r²SCAN50 predicts that SbTe (P-3m1) (remark: doubtful) has a theoretical widest gap near the Fermi level of 0.888 eV and a theoretical gap between filled and empty levels of 0.888 eV.

r²SCAN+D3(BJ) gives Ga2AlP3 (Cm) a theoretical widest gap near the Fermi level of 1.901 eV and a theoretical gap between filled and empty levels of 1.901 eV.

DFT (PBEsol) predicts that substitutional Si on the O site (4-fold site) in Zr3GeO8 (I-42m) (1 out of 16) (remark: doubtful) has a theoretical widest gap near the Fermi level of 0.945 eV.

SCAN gives substitutional Se on the O site (site 9 of 9) in Ba2V3O9 (P2_1) (1 out of 18) a theoretical widest gap near the Fermi level of 0.959 eV and a theoretical gap between filled and empty levels of 0.959 eV.

PBE0@PBE gives Ba2HfZrO6 (Fm-3m) a theoretical widest gap near the Fermi level of 5.878 eV and a theoretical gap between filled and empty levels of 5.878 eV.

RS-DDH gives substitutional Cl on the S site (site 1 of 8) in BeCdZn2S4 (Cm) (1 out of 16) (remark: doubtful) a theoretical widest gap near the Fermi level of 1.494 eV, a net spin moment of the cell of 0.500 μB and a largest spin moment on one atom of 0.060 μB.

r²SCAN+D3(BJ)-ATM gives monoclinic aluminum niobate (C2/m) a theoretical widest gap near the Fermi level of 4.048 eV and a theoretical gap between filled and empty levels of 4.048 eV.

r2SCAN meta-GGA predicts that Cd3HgTe4 (I-42m) has a theoretical widest gap near the Fermi level of 0.719 eV and a theoretical gap between filled and empty levels of 0.719 eV. In the lab, Cd0.75Hg0.25Te (alloy, F-43m) shows an optical gap of 1.15 eV (film, electrodeposited as x = 0.72, annealed at 300 C with Hg loss, optical absorption).

r²SCANh gives iridium diphosphide (IrP2) (P2_1/c) a theoretical widest gap near the Fermi level of 1.225 eV and a theoretical gap between filled and empty levels of 1.225 eV. In the lab, IrP2 (P21/c) shows an optical gap of 1.0 eV (arsenopyrite, powder, 295 K, approximate, diffuse reflectance).

GW (G₀W₀@HSE06) gives monoclinic barium carbonate (P2_1/m) a theoretical widest gap near the Fermi level of 7.078 eV and a theoretical gap between filled and empty levels of 7.078 eV.

r2SCAN meta-GGA gives a neutral P-site vacancy (next to 2 Al and 2 In) in In3Al2NP4 (Cm) (calculated in a cell of 30 atoms) a theoretical widest gap near the Fermi level of 0.387 eV and a theoretical gap between filled and empty levels of 0.000 eV.

HSE06 hybrid DFT predicts that substitutional Y on the Sr site in SrCaZnP2 (Cmc2_1) (1 out of 6) has a theoretical widest gap near the Fermi level of 1.373 eV and a theoretical gap between filled and empty levels of 0.000 eV.

mBJ predicts that substitutional Ni on the B site in cubic boron arsenide (1 out of 27) (remark: doubtful) has a theoretical widest gap near the Fermi level of 0.661 eV. Measurements on undoped BAs (cubic, F-43m) find a band gap of 1.81 eV.

HISS gives a neutral Pr-site vacancy in Ba2PrSbO6 (R-3) (calculated in a cell of 40 atoms) (remark: doubtful) a theoretical widest gap near the Fermi level of 3.498 eV.

HSE06 hybrid DFT gives AuTlS2 (P4/mbm) a theoretical widest gap near the Fermi level of 0.602 eV and a theoretical gap between filled and empty levels of 0.602 eV.

HSE06 hybrid DFT gives an atomically thin sheet of manganese disulfide (MnS2) a theoretical widest gap near the Fermi level of 0.749 eV, a theoretical gap between filled and empty levels of 0.749 eV and a largest spin moment on one atom of 3.401 μB.

HSE06 hybrid DFT predicts that substitutional Nd on the La site in rhombohedral perovskite lanthanum gallate (dopant: Nd, 12.5%) (remark: doubtful) has a theoretical widest gap near the Fermi level of 5.047 eV. Experiment gives undoped LaGaO3 (orthorhombic perovskite, Pnma) a band gap of 4.4 eV.

r²SCAN0 gives AgAlO2 (Pna21) a theoretical widest gap near the Fermi level of 3.447 eV and a theoretical gap between filled and empty levels of 3.447 eV. Experimentally, AgAlO2 (Pna21) has a band gap of 2.95 eV (orthorhombic β).

WC predicts that Se substituting for Cl in Rb4AuI2Cl (P2/m) (1 in 4) has a theoretical widest gap near the Fermi level of 2.998 eV and a theoretical gap between filled and empty levels of 0.066 eV.

r²SCAN50 predicts that a neutral O vacancy (next to 2 Li, 1 Nb and 1 Ta) in Li2TaNbO6 (Pmm2) (40-atom cell) has a theoretical widest gap near the Fermi level of 3.562 eV, a theoretical gap between filled and empty levels of 3.155 eV, a net spin moment of the cell of 2 μB and a largest spin moment on one atom of 0.514 μB.

HSE06 hybrid DFT gives BiSb3Se6 (Cm) a theoretical widest gap near the Fermi level of 0.453 eV and a theoretical gap between filled and empty levels of 0.453 eV.

HSE06 hybrid DFT predicts that substitutional P on the S site in K2CuVS4 (Fddd) (1 out of 16) has a theoretical widest gap near the Fermi level of 1.125 eV, a theoretical gap between filled and empty levels of 1.125 eV, a net spin moment of the cell of 1 μB and a largest spin moment on one atom of 0.343 μB.

r²SCANh gives a neutral S-site vacancy (site 6 of 6) in Ag9BS6 (P1) (calculated in a cell of 32 atoms) a theoretical widest gap near the Fermi level of 1.483 eV and a theoretical gap between filled and empty levels of 1.483 eV.

HSE06 hybrid DFT gives substitutional Sn on the In site (site 1 of 2) in In3Ga2P2Sb3 (C2) (1 out of 9) a theoretical widest gap near the Fermi level of 0.552 eV and a theoretical gap between filled and empty levels of 0.000 eV.

r²SCAN+D4 gives substitutional H on the O site (site 1 of 2) in NaBaBO3 (C2/m) (1 out of 24) a theoretical widest gap near the Fermi level of 3.271 eV and a theoretical gap between filled and empty levels of 1.098 eV.

DFT (PBEsol) gives neutral antisite Sr on the Si sublattice in strontium metasilicate (SrSiO3) (Pm-3m) (calculated in a cell of 40 atoms) (remark: doubtful: the moment doesn't fit the electron count, so bands are partly filled on this k-mesh) a theoretical widest gap near the Fermi level of 4.979 eV and a theoretical gap between filled and empty levels of 0.000 eV.

r2SCAN meta-GGA predicts that a neutral Ga-site vacancy (site 3 of 5) in Ga5AlAs2Sb4 (Pmm2) (calculated in a cell of 24 atoms) has a theoretical widest gap near the Fermi level of 0.323 eV and a theoretical gap between filled and empty levels of 0.000 eV.

HSE06 hybrid DFT predicts that substitutional Br on the I site in Ba2AgO6I (R-3) (1 out of 4) (remark: doubtful) has a theoretical widest gap near the Fermi level of 1.400 eV.

HSE06 hybrid DFT gives a neutral Sb-site vacancy (8-fold site) in Ba7Sb4O (C2/m) (calculated in a cell of 36 atoms) a theoretical widest gap near the Fermi level of 0.762 eV and a theoretical gap between filled and empty levels of 0.000 eV.

HSE06 hybrid DFT predicts that a neutral Se vacancy (next to 3 Mg and 3 Pb) in MgPbSe2 (P-1) (32-atom cell) has a theoretical widest gap near the Fermi level of 0.527 eV and a theoretical gap between filled and empty levels of 0.448 eV.

HSE06 hybrid DFT predicts that Ca4NiO6 (R-3c) (remark: doubtful) has a theoretical widest gap near the Fermi level of 3.043 eV.

DFT (PBEsol) gives SrHfV2O8 (P-3m1) a theoretical widest gap near the Fermi level of 3.129 eV and a theoretical gap between filled and empty levels of 3.129 eV.